First-principles data

aqueous cleavage of the Si-O bond of Si(OH)-O at a corner of the cube Si8O12, whose other corners bear H (a cluster model of SiO2) by HF2⁻, 3 further explicit waters, etchant at 1 mol/L, associative path by LC-ωPBE-D3(BJ)/SMD//B3LYP-D4 (remark: this method missed its lab check) -> largest free energy barrier at 25 °C measured from the reactants or any preceding minimum 59.3 kJ mol⁻¹, per-bond log10 TST rate (rate in s⁻¹) for 1 M etchant at T = 25 °C 2.4
Pca2₁ HfO2 with 6.25% Y on cation sites, compensated by vacancies on 1.56% of O sites, clamped to the polar phase's (001) plane at -3% biaxial strain, in its own lowest orientation, one quasi-random Hf30Y2O63 cell by HSE06 on r2SCAN+rVV10 geometries (remark: not checked against measurements) -> HOMO energy relative to the polar Pca2_1 film, anion-aligned -0.15 eV, E_CBM − E_CBM(polar Pca21 film), aligned at the anions -0.08 eV
saddle point of the gas-phase protolysis reaction RuOF4 + CH3CH(CH3)OH → RuO(CH3CH(CH3)O)F3 + HF, singlet path by ωB97X-D3(BJ) -> r_Ru–F (breaking bond) 2.14 Å, Mayer bond order of the breaking Ru–F bond 0.47, r_H–O (breaking bond) 1.17 Å, Mayer bond order of the breaking H–O bond 0.51, length of the forming Ru–O bond 2.00 Å, Ru–O Mayer bond order (forming bond) 0.66
zincblende GaAs (No. 216), interstitial Fe (Fe_i), net spin 4 μB at charge +2 and 3 μB at charge +1, in a metastable form at charge +1 by HISS (remark: such values missed their lab check) -> ΔE_rel at q = +2, initial geometry q = +1 0.15 eV, S_HR in charge state +2, from the geometry of charge state +1 8.6, effective mode energy in charge state +2, one-dimensional +2/+1 configuration coordinate 17 meV, ΔE_rel at q = +1, initial geometry q = +2 0.16 eV, S_HR in charge state +1, from the geometry of charge state +2 8.6, effective mode energy in charge state +1, one-dimensional +2/+1 configuration coordinate 18 meV
gas-phase reaction MoH2Cp2 + SiF(OH)(OSiH3)2 → MoH(OSiF(OSiH3)2)Cp2 + H2, second reactant: a molecular model of a silanol beside a fluoride; surface modeled: silica by transition-state theory with Eckart tunneling on ωB97M-V//ωB97X-D3(BJ) (remark: not checked against measurements) -> log10 k at 100 °C (high-pressure limit, k in cm³ molecule⁻¹ s⁻¹) -36.4, log10 k at 200 °C (high-pressure limit, k in cm³ molecule⁻¹ s⁻¹) -32.1, log10 k at 300 °C (high-pressure limit, k in cm³ molecule⁻¹ s⁻¹) -29.3, log10 k at 400 °C (high-pressure limit, k in cm³ molecule⁻¹ s⁻¹) -27.3
rutile SnO2 (No. 136), Os atom occupying a Sn lattice site (OsSn), charge +1, spin 3/2, about D2h symmetry, nucleus: Sn with 6 O at 2.05 to 2.11 Å, 3.21 Å from the atom with the most spin, mean of 2 alike by PBEsol on HSE06 geometries (remark: the isotropic part lacks core polarization) -> Fermi contact term of the ¹¹⁹Sn hyperfine interaction -308 MHz, anisotropic part (A∥ − a)/2 of the ¹¹⁹Sn hyperfine interaction -7.00 MHz
Si0.5Ge0.5(100)-(2×1), with one Cl on each dimer atom, surface Si atom (bonded to 2 Si and Ge, and to Cl of the adsorbate; 3.4 Å below the adsorbate-free surface's top heavy atom) beside reacted Cl2 (split into 2 × Cl (on Si)), coverage 0.82 per nm² by HSE06 ΔSCF on r2SCAN+rVV10 geometries (remark: one random arrangement of the alloy; other products may be lower) -> Si 2p3/2 core ionization energy (relative to the vacuum level of the surface with no adsorbate, calibrated using one experimental peak) 106.29 eV, Si 2p3/2 binding energy shift relative to the substrate peak 0.86 eV
h-BN-like bulk ZnO (layers kept flat) with 4.17% of the cations replaced by Na and 2.08% of the O atoms removed for charge compensation, stress-free, one quasi-random Zn46Na2O47 cell by HSE06 on r2SCAN+rVV10 geometries (remark: not checked against measurements) -> valence band edge relative to the wurtzite VBM, with levels aligned at the anions -0.04 eV, conduction band minimum relative to that of the wurtzite phase, anion-aligned -0.02 eV
ZrHfO4 (No. 7), La-W pair (LaZr–WHf), polar orthorhombic phase, Hf and Zr in alternate (001) planes, charge -3, spin 1, about C1 symmetry, nucleus: La with 8 O at 2.22 to 2.65 Å, part of the defect, 3.66 Å from the atom with the most spin by r2SCAN on HSE06 geometries (remark: hardly checked against measurements for such a metal; the isotropic part lacks core polarization) -> isotropic part of the ¹³⁹La hyperfine tensor 2.88 MHz, anisotropic HF constant b of ¹³⁹La (defined by A∥ = a + 2b) 0.45 MHz
diamond cubic Si (No. 227), substitutional Be dopant (BeSi), charge -1, spin 1/2, about Cs symmetry, nucleus: Si with 4 Si at 2.36 to 2.37 Å, 3.91 Å from the atom with the most spin by DD-PBE0 on HSE06 geometries (remark: probably depends on the cell's size; the isotropic part lacks core polarization) -> Fermi-contact hyperfine coupling a for silicon-29 -4.96 MHz, A_dip(²⁹Si) (A∥ = A_iso + 2A_dip) -3.46 MHz
reaction Ru(CH2CHCHCH2)(PhEt)* → Ru(CH2CHCHCH)(PhEt)* + H* on Ru(0001) precovered with 10.1 H per nm², 1.59 nm² cell, PhEt: ethylbenzene by harmonic transition-state theory on RPBE//rev-vdW-DF2 (remark: the search may have missed a lower arrangement of the layer; may be too fast, as any rise to the separated fragments isn't counted) -> base-10 logarithm of the reaction probability per incident gas molecule at 300 °C, if not blocked by the layer -12.7
water-induced Hf–O bond scission in aqueous Hf(OH)F2-OHf(OH)3 (a molecular model of HfO2), 3 further explicit waters, in pure water, hydrolysis by PBE0-D3(BJ)/SMD//B3LYP-D4 (remark: this method missed its lab check; the metal has fewer neighbors than in many solids, so may react far more easily than its film; the metal may hold too few waters; ωB97M-V's barriers on metals are below measured ones; forms with a further bridge, which can be much lower, were left out) -> largest free energy barrier at 25 °C measured from the reactants or any preceding minimum 55.0 kJ mol⁻¹, log10(k_Eyring/s⁻¹) per bond at 25 °C in pure water 3.2
Si vacancy with N in place of C beside it near the interface of SiO2 on the polar faces of 4H-SiC, 3.2 Å into the 4H-SiC from interface 1, the Si face, (0001), of 4H-SiC against SiO2 by HSE06 hybrid DFT (remark: one site in one model; a broken-symmetry spin state; this method missed its lab check) -> C-13 Fermi contact hyperfine constant A_iso of the most spin-polarized atom, charge state 0 77.9 MHz
Nb substituting for Rh at the Σ5 (310)[001] symmetric tilt grain boundary in CsCl-type RhAl, one solute atom per 0.84 nm² by RPBE (remark: not checked against measurements) -> solute binding energy at the most stable site relative to a substitutional site in bulk RhAl, negative if bound -1.58 eV
Ta2N (No. 162), interstitial Cr (Cr_i) by optB86b-vdW on r2SCAN geometries (remark: not checked against measurements; it pushes an atom of N off its site) -> dissolution energy of Cr, referenced to bulk Cr 6.06 eV
amorphous InGaO_x (In/Ga = 1/2), O atom (bonded to 3 Ga at 1.83 to 2.25 Å), defect-free, quenched sample 3 by r2SCAN with semicore states (remark: such values missed their lab check; a learned potential made the glass) -> ¹⁷O C_Q 5.06 MHz